With HSE06 hybrid DFT, we obtain for TlSrBr3 (Cmcm) a calculated band gap of 4.46 eV. Calculations on ditellurium iodide (P4/nmm) with r2SCAN+rVV10 yield a calculated band gap of 0.00 eV. When Te2I (phase not stated) is measured, the band gap is 0.69 eV (single crystal, thermal gap from conductivity, electrical conductivity vs temperature). Calculations on CoRhO2(OH)2 (Pm) with r2SCAN+rVV10 yield a calculated band gap of 1.07 eV. Calculations on orthorhombic silicon disulfide (Ibam) with r2SCAN meta-GGA yield a calculated band gap of 3.30 eV. Calculations on potassium tetrafluoroaurate (I4/mcm) with r2SCAN meta-GGA yield a calculated band gap of 2.94 eV. With r2SCAN meta-GGA, we obtain for TaCoNi2 (Ama2) a calculated band gap of 0.00 eV. Calculations on beryllium aluminum oxide (Fd-3m) with DD-r2SCANH yield a calculated band gap of 10.83 eV. When BeAl2O4 (Pnma) is measured, the band gap is 9.0 eV (approximate value). Calculations on mercury polonide (Fm-3m) with r2SCAN+rVV10 yield a calculated band gap of 0.00 eV. With r2SCAN meta-GGA, we obtain for cotunnite-type tantalum oxynitride a calculated band gap of 2.46 eV. Experiment gives TaON (P21/c) a band gap of 2.29 eV. Calculations on LaDy3V4O16 (P-4m2) with HSE06 hybrid DFT (remark: 4f levels left out) yield a calculated band gap of 4.48 eV. With r2SCAN meta-GGA, we obtain for Ag3Cd2 (P-3m1) a calculated band gap of 0.00 eV. With GGA-PBE, we obtain for KLiIr4B4 (P4/mmm) a calculated band gap of 0.00 eV.